{"formula": "otherwise clean Si(001)-2×1 with its in-plane lattice constant strained by +3.0%", "case": "reaction SiH2Cl* → SiH2* + Cl* (decomposition of an adsorbed fragment; the group's Cl moves to a surface Si atom that is three or more bonds from its site, and its Si atom bonds to a surface Si atom that is two bonds from its site) at the two atoms of one dimer (Si-SiH2Cl and Si-Cl), slab model with a 2.51 nm² lateral cell", "xc": "RPBE//r2SCAN+rVV10", "remark": "not checked against measurements; a bare dimer is flat rather than buckled in some state; on this stretched face a flat dimer may be lower", "ΔE_r to the product at the lowest-energy site found [eV]": -0.52}
{"formula": "NiAl", "sg": "Pm-3m", "case": "Co migration by the vacancy mechanism, on Al's site, paired with a vacancy of Al", "xc": "RPBE on r2SCAN geometries", "remark": "not checked against measurements", "solute–vacancy binding enthalpy at 0 K (positive when the pair is bound) [eV]": 0.13}
{"formula": "one manganese atom on an unsupported 1H-phase TaS2 monolayer with one sulfur vacancy on the upper side", "xc": "rev-vdW-DF2", "remark": "the same calculation in r2SCAN+rVV10 missed its lab check", "binding energy at the most stable site, relative to the free atom (positive = bound) [eV]": 3.20, "relative energy of the permeation transition state (reference: isolated atom) [eV]": -0.95, "energy of the Mn atom at its global minimum site, bulk Mn as reference [eV]": 0.73, "relative energy of the pass-through transition state (zero: Mn atom in its bulk) [eV]": 2.99, "lowest-energy-site energy with respect to an adatom on the pristine monolayer [eV]": 0.41, "transition-state energy for passing through the sheet, relative to an adatom on the pristine sheet [eV]": 2.67}
{"formula": "hydroxylated ZrO2 (monoclinic) (-111), 4.5 bridging OH/nm^2", "case": "reaction O-H* + O-Zr(NEtMe)3* → (O)2Zr(NEtMe)2* + HNEtMe (later ligand exchange; following O-H* + Zr(NEtMe)4 → O-Zr(NEtMe)3* + HNEtMe; the grafted Zr is bonded to two O of the surface), slab model with a 1.33 nm² lateral cell", "xc": "transition-state theory on HSE06-D3(BJ)//r2SCAN+rVV10", "remark": "r2SCAN+rVV10 missed its lab check on barriers; the products lie above the transition state", "log₁₀ of the first-order rate constant for barrier crossing at 100 °C, in s⁻¹": -1.8, "log₁₀ of the first-order rate constant for barrier crossing at 200 °C, in s⁻¹": 1.4, "log₁₀ of the first-order rate constant for barrier crossing at 300 °C, in s⁻¹": 3.5, "log₁₀ of the first-order rate constant for barrier crossing at 400 °C, in s⁻¹": 5.0}
{"formula": "gaseous SnMe4", "case": "name: tetramethyltin", "xc": "ωB97M-V//ωB97X-D3(BJ)", "remark": "not checked against measurements", "vertical ionization energy [eV]": 9.66, "IE_ad [eV]": 8.62}
{"formula": "single W adatom on the Ta(110) surface whose outermost layer is one-quarter Si", "xc": "r2SCAN+rVV10", "remark": "this method missed its lab check on metal adatoms; the adatom is metastable, as it's lower once it enters or rearranges the surface; the added element's arrangement is assumed", "E_ad, free-atom reference (negative for exothermic adsorption) [eV]": -6.824}
{"formula": "t-phase ZrO2 (space group P42/nmc) with 3.12 cation% C", "case": "zero external stress, random alloy modelled by one Zr31CO64 SQS", "xc": "HSE", "remark": "not checked against measurements; the tetragonal cell is distorted, and is tetragonal only on average", "min(a_pc, b_pc, c_pc) [angstrom]": 5.089, "intermediate pseudocubic lattice constant [angstrom]": 5.103, "longest edge of the pseudocubic cell [angstrom]": 5.222}
{"formula": "MeNH2 adsorbed on fluorinated monoclinic HfO2(-111), with 18.3 F per nm²", "case": "not dissociated, surface concentration 0.76E14 cm-2", "xc": "rev-vdW-DF2//r2SCAN+rVV10", "remark": "not checked against measurements; the surface is metastable, as it has a lower form; a bond of the surface opens", "binding energy to the surface (negative if bound) [eV]": -1.42}
{"formula": "solution-phase equilibrium [VO(C2HO4)(OH)(H2O)2]⁺ ⇄ [VO(C2O4)(OH)(H2O)2] + H⁺ (solvent: water)", "case": "ligand, in any protonation state: oxalate", "xc": "PBE0-D3(BJ)/SMD//B3LYP-D4 with no outer waters and a literature proton hydration energy", "remark": "the same calculation in ωB97M-V/SMD missed its lab check; the method's mean absolute error on like measurements is 4.1 log units", "negative base-10 logarithm of the acid dissociation constant at 25 °C": -10.0}
{"formula": "AlMe2(OiPr) adsorbed on bare Pt(111)", "case": "not dissociated, surface concentration 0.94E14 cm-2", "xc": "r2SCAN+rVV10", "remark": "partly dissociated, with a bond stretched by over 18%", "shortest adsorbate–surface Al–Pt distance [angstrom]": 2.37, "shortest adsorbate–surface C–Pt distance [angstrom]": 2.12, "largest Al-C bond length change, adsorbed minus free molecule [angstrom]": 0.427, "largest C-O bond length change, adsorbed minus free molecule [angstrom]": 0.015, "largest C-H bond length change, adsorbed minus free molecule [angstrom]": 0.015}
{"formula": "a free-standing (111) film of 5 cation layers cut from polar orthorhombic (Pca21) Hf0.5Zr0.5O2", "case": "polar axis c, Hf and Zr in alternate planes, at +3% biaxial strain, with 1 × (OH⁻ added on the positive face and H⁺ added on the negative face) per 48 Å² cell", "xc": "PBEsol on r2SCAN+rVV10 geometries", "remark": "not checked against measurements; includes the effect of the field from its faces' net charge", "excess energy per surface area (mean of both faces, relative to the equally strained crystal and free H2O at 0 K) [J/m²]": 1.099, "energy relative to the bulk monoclinic (P21/c) phase without strain and free H2O at 0 K [meV per cation]": 448.4, "formation energy per pair of surface charges from the clean film and H2O (negative when energetically favoured) [eV]": -1.530}
{"formula": "the aqueous cleavage of the Si-O bond of Si(OSi(OH)3)2F-OSi(OH)3 (a cluster model of SiO2) by water (helped by H3PO4)", "case": "3 further explicit waters, etchant at 1 mol/L, associative path", "xc": "LC-ωPBE-D3(BJ)/SMD//B3LYP-D4", "remark": "this method missed its lab check; the change with temperature is unreliable", "log10 of the Eyring rate constant per bond (s⁻¹) at 80 °C and 1 M etchant": 1.2, "log10 of the Eyring rate constant per bond (s⁻¹) at 160 °C and 1 M etchant": 1.0}
{"formula": "amorphous indium gallium zinc oxide with an atomic ratio of In:Ga:Zn = 4:2:3", "case": "O atom (bonded to 1 In and 2 Zn; 2.88 Å from the defect) at an O vacancy holding one H (charge -1; as H on metal; the missing O was bonded to 1 In, 1 Ga and 2 Zn; nearest metals In at 1.4 Å, In at 2.1 Å, In at 2.1 Å, Zn at 3.0 Å and Ga at 3.4 Å)", "xc": "LAK on r2SCAN geometries", "remark": "such values missed their lab check; a learned potential made the glass; metals trap two of the electrons, and in HSE06 such forms are almost never as stable as charge +1", "¹⁷O quadrupolar coupling constant C_Q [MHz]": 4.04}
{"formula": "gaseous Se(NCO)2⁻", "case": "doublet, anion of: bis(isocyanato)selenium", "xc": "ωB97X-D3(BJ)", "zero-point energy correction [eV]": 0.667, "min. harmonic vib. freq. [1/cm]": 30, "highest normal-mode frequency (harmonic) [1/cm]": 2299}
{"formula": "pristine (100) surface of TiN", "case": "reaction Ru(tmm)(CO)3 → Ru(tmm)(CO)2* + CO* (Ru(tmm)(CO)3 = tricarbonyl(trimethylenemethane)ruthenium) at a full inhibitor layer of trichloro(propyl)silane (bound by Si(nPr)Cl3 → SiC3H7Cl2* + Cl*; 1.7 per nm²), A = 1.78 nm², P = 10 Pa", "xc": "transition-state theory on rev-vdW-DF2//r2SCAN+rVV10", "remark": "not checked against measurements; from a constrained structure, not a true saddle; the product can fall back, so it assumes a further step that takes 1 s; with estimated vibrations", "log₁₀ of the net reaction rate per surface site (s⁻¹) at 150 °C, side reactions ignored": -10.2, "log₁₀ of the net reaction rate per surface site (s⁻¹) at 250 °C, side reactions ignored": -10.5, "log₁₀ of the net reaction rate per surface site (s⁻¹) at 350 °C, side reactions ignored": -11.0}
{"formula": "gas-phase reaction Sc(Me-amd)3 → Sc(CH3NC(CH3)NCH2)(Me-amd) + HMe-amd", "case": "HMe-amd: N,N'-dimethylacetamidine, Me-amd: N,N'-dimethylacetamidinate", "xc": "PBE0-D3(BJ)", "remark": "a bond opens before this saddle, over an unknown barrier", "imaginary frequency of the transition state (magnitude) [1/cm]": 837, "d(C–H) at the transition state for the bond being cleaved [angstrom]": 1.593, "d(Sc–N) at the transition state for the bond being cleaved [angstrom]": 3.115, "length of the forming N-H bond in the transition state [angstrom]": 1.20}